Computed values

Ir$_{3}$Nb$_{2}$Mg$_{2}$ in R$\bar{3}$m | r2SCAN | formation energy per atom: -0.49 eV per atom
Ta$_{3}$ScCa$_{4}$N$_{8}$ in R$\bar{3}$m | r2SCAN | formation energy per atom: -1.56 eV per atom
CuTl$_{2}$F$_{8}$ in C2/m | r2SCAN | formation energy per atom: -1.94 eV per atom
Ga$_{2}$Co$_{7}$Sc$_{3}$ in R$\bar{3}$m | r2SCAN | formation energy per atom: -0.30 eV per atom
Y$_{2}$O$_{2}$(SO$_{4}$) (yttrium oxysulfate) in I$\bar{4}$2m | r2SCAN | formation energy per atom: -2.89 eV per atom
Au$_{6}$Pd$_{2}$Cr in C2/m | r2SCAN | formation energy per atom: -0.11 eV per atom
VScAs in Pnma | r2SCAN | formation energy per atom: -0.99 eV per atom
Zn$_{2}$Ca$_{3}$Sr$_{2}$ in C2/m | r2SCAN | formation energy per atom: -0.12 eV per atom
Al$_{5}$Cu$_{2}$Y in Immm | r2SCAN | formation energy per atom: -0.38 eV per atom
AlRh2O6 in P42/mnm | r2SCAN | formation energy per atom: -1.52 eV per atom
C$_{7}$H$_{12}$O$_{10}$SZn in Cc | r²SCAN+rVV10 | formation energy per atom: -0.84 eV per atom
MoFe4Cu in F-43m | r2SCAN | formation energy per atom: 0.22 eV per atom
Ag$_{2}$Cs$_{3}$Br$_{7}$ in I4/mmm | r²SCAN+rVV10 | formation energy per atom: -1.26 eV per atom
Mg3Rh2Zn4 in C2/m | r2SCAN | formation energy per atom: -0.35 eV per atom
IrRhRuTi in Pmmm | r2SCAN | formation energy per atom: -0.56 eV per atom
CaOs2O6 in P-31m | r2SCAN | formation energy per atom: -1.66 eV per atom
Al$_{2}$Ga$_{2}$Ca$_{2}$Ba in R$\bar{3}$m | r2SCAN | formation energy per atom: -0.39 eV per atom
Cu$_{5}$BaP$_{3}$ in Cmcm | r2SCAN | formation energy per atom: -0.42 eV per atom
SnPt$_{8}$Rh$_{2}$ in C2/m | r2SCAN | formation energy per atom: -0.12 eV per atom
CuTi$_{2}$As$_{3}$ in P$\bar{4}$m2 | r2SCAN | formation energy per atom: -0.61 eV per atom
PBr7 in Pnma | r²SCAN+rVV10 | formation energy per atom: -0.27 eV per atom
SnCr$_{2}$RbO$_{8}$ in C2/m | r²SCAN+U | formation energy per atom: -1.83 eV per atom
Na3In3TeS8 in R-3m | r2SCAN | formation energy per atom: -0.87 eV per atom
Ag$_{4}$Pd$_{3}$ in Immm | r2SCAN | formation energy per atom: -0.07 eV per atom
ZrO$_{2}$ (zirconium dioxide) in Pnma | r2SCAN | formation energy per atom: -3.71 eV per atom [experimental value: ZrO2 (phase not stated): formation enthalpy -1097 kJ/mol, or -3.79 eV/atom (298 K)]
In$_{4}$PtPd$_{3}$Ba$_{2}$ in P$\bar{4}$m2 | r2SCAN | formation energy per atom: -0.70 eV per atom
Pd$_{3}$NiSb$_{8}$ in R$\bar{3}$ | r2SCAN | formation energy per atom: -0.29 eV per atom
PuAgCsTe$_{3}$ in Cmcm | r²SCAN+rVV10 | formation energy per atom: -1.04 eV per atom
MgYCa$_{2}$Se$_{4}$ in P2/m | r2SCAN | formation energy per atom: -1.98 eV per atom
TiLiCl$_{4}$ in P2/m | r²SCAN+U+rVV10 | formation energy per atom: -1.96 eV per atom
Nb12CuSn3 in Pmmm | r2SCAN | formation energy per atom: -0.13 eV per atom
Pt$_{4}$PdSr$_{2}$Si$_{3}$ in P$\bar{4}$m2 | r2SCAN | formation energy per atom: -0.87 eV per atom